{"compound": "W2C", "space_group": "P-31m", "system": "Be on C's site, the lowest of the inequivalent sites", "method": "optB86b-vdW on r2SCAN geometries", "remark": "not checked against measurements", "heat of solution of beryllium (references: bulk Be, diamond-phase carbon) [eV]": 1.65}
{"compound": "bare (100)-oriented copper surface", "system": "surface Cu atom (bonded to 8 Cu, and to C of the adsorbate; 0.1 Å above the adsorbate-free surface's top heavy atom; one of 3 alike) beside intact adsorbed Ru(EtCp)2, coverage 0.99 per nm²", "method": "RPBE ΔSCF on r2SCAN+rVV10 geometries", "remark": "its lab check passed, but had no case like this; partly dissociated, with a bond stretched by over 18%", "Cu 2p3/2 core-level binding energy (CLBE, Fermi-level reference, aligned to one measured peak) [eV]": 932.65, "Cu 2p3/2 relative binding energy (substrate line set to zero) [eV]": -0.16}
{"compound": "galena (lead sulphide)", "system": "Br dopant on a S site", "method": "DD-RSH-CAM + a hydrogenic model with r2SCAN's band mass", "remark": "spin-orbit coupling matters here, and is left out; this method missed its lab check", "ε(+/0) − E_v [eV]": 0.59, "donor ionization energy (+/0) [eV]": 0.00}
{"compound": "the second transition state in the aqueous cleavage of the Si-Si bond of SiH2F-SiH3 (a cluster model of silicon) by NH2O⁻", "system": "3 further explicit waters, etchant at 1 mol/L, associative path; at this point: Si-O forms", "method": "ωB97M-V/SMD//B3LYP-D4", "Si–Si(leaving group) Wiberg bond index": 0.84, "intrinsic atomic orbital (IAO) charge on the Si center [e]": 1.02, "IAO charge q(Si) of the leaving atom [e]": 0.20, "Wiberg bond order of the Si–O bond being formed": 0.18}
{"compound": "a-InZnO (In:Zn = 1:2)", "system": "O atom (bonded to 1 In and 3 Zn; 3.77 Å from the defect) at an O vacancy (charge 0; the missing O was bonded to 2 In and 2 Zn; nearest metals In at 1.8 Å, Zn at 1.8 Å, Zn at 2.5 Å, In at 2.7 Å and Zn at 3.1 Å)", "method": "LAK on r2SCAN geometries", "remark": "such values missed their lab check; a learned potential made the glass", "oxygen-17 quadrupolar coupling C_Q [MHz]": -1.02}
{"compound": "gaseous As(iPr)Cl2", "system": "name: dichloro(isopropyl)arsine", "method": "binary-encounter-Bethe (BEB) theory on G0W0 levels//ωB97X-D3(BJ)", "remark": "not checked against measurements", "Maxwellian electron-impact ionization rate coefficient at T_e = 2 eV [m³/s]": 4.3e-16, "Maxwellian electron-impact ionization rate coefficient at T_e = 3 eV [m³/s]": 3.8e-15, "Maxwellian electron-impact ionization rate coefficient at T_e = 5 eV [m³/s]": 2.6e-14, "Maxwellian electron-impact ionization rate coefficient at T_e = 10 eV [m³/s]": 1.4e-13}
{"compound": "Si(100)-(2×1), with one Cl on each dimer atom", "system": "C atom (in C4H11O3P; bonded to 2 H, C and P) of reacted BuPO3H2 (bonded to the surface, from which Cl came loose), coverage 0.42 per nm²", "method": "r2SCAN ΔSCF on r2SCAN+rVV10 geometries", "remark": "its lab check passed, but had no case like this; other products may be lower", "E_B(C 1s) (adsorbate-free surface E_vac = 0, calibrated to one experimental line) [eV]": 291.13}
{"compound": "amorphous SiO₂ slab bearing 1.4 free OH groups per square nanometer", "system": "one impact of a neutral 50 eV Ar atom, incident along the normal, aimed at a point 0.1 Å from the highest Si atom, on a line that passes 1.28 Å from O at the top and 1.96 Å from H 0.1 Å above the top, slab at 0 K", "method": "RPBE on r2SCAN geometries", "remark": "not checked against measurements; the slab is thin for this impact; one trajectory, not a mean; a learned potential made the glass", "total-energy difference, final state (relaxed slab, departed species at rest) minus initial state (undisturbed slab, free projectile) [eV]": 5.06}